First-principles data

[derived from our DFT code (r²SCAN) and from the RPA on formation and cohesion (on PBE's orbitals)] tetragonal Rh3H8 (space group I4/mmm, #139): formation energy correction (RPA) = 0.14 eV/atom
[derived from our DFT code (r²SCAN) and from the RPA on formation and cohesion (on PBE's orbitals)] cubic Mg2RuH6 (space group Fm-3m, #225): formation energy correction (RPA) = 0.07 eV/atom
[derived from our DFT code (r²SCAN) and from the RPA on formation and cohesion (on PBE's orbitals)] cubic Ca2RuH6 (space group Fm-3m, #225): formation energy correction (RPA) = 0.09 eV/atom
[derived from our DFT code (r²SCAN) and from the RPA on formation and cohesion (on PBE's orbitals)] trigonal Sc2NH3 (space group P-3m1, #164): formation energy correction (RPA) = 0.09 eV/atom
[derived from our DFT code (r²SCAN) and from the RPA on formation and cohesion (on PBE's orbitals)] half-Heusler TiPtSn (space group F-43m, #216): formation energy correction (RPA) = 0.03 eV/atom
[derived from ABINIT (r²SCAN) and from the RPA on formation and cohesion (on PBE's orbitals)] hexagonal cuprous hydride (space group P6_3mc, #186): formation energy correction (RPA) = 0.02 eV/atom